The reaction Hf* + 4 F* + 4 Al(CH3)3(g) → Hf vacancy + Hf(CH3)4(g) + 4 AlF(CH3)2(g) at a top Hf atom (originally bonded to 5 F and 1 O) on amorphous HfO2 surface with an F coverage of 6.7 nm⁻² (1.19 nm^2 surface supercell) was studied in ωB97M-V//r2SCAN+rVV10 (remark: r2SCAN+rVV10 missed its lab check on which materials etch; one patch of a glass that a learned potential made; the surface is metastable, as it has a lower form), where its overall reaction energy per atom removed equals 5.61 eV. Within HSE06 on r2SCAN geometries, an O atom (bonded to 3 In and 1 Zn; 2.91 Å from the defect) at interstitial H (charge -1; as H on metal; nearest metals In at 1.9 Å, Zn at 1.9 Å, Zn at 2.5 Å, In at 3.2 Å and In at 3.3 Å) in a-InGaZnO4 cooled at a rate of 3 × 10¹² K/s (remark: such values missed their lab check; a learned potential made the glass; usually not the lowest form at this charge; includes a lasting rearrangement of the glass; the sign means little, as η is near 1) is found to have a nuclear quadrupole coupling constant C_Q of ¹⁷O of 2.54 MHz.